crystal	functional	remark	segregation energy relative to the equivalent site 5.7 Å below the surface (negative if this site is favored) [eV]
As-substituted NiAl(100) (Al-terminated, one Al → As, site depth 2.9 Å)	rev-vdW-DF2	this method missed its lab check on pure metals; reference state: run without spin, though it may be magnetic	-0.02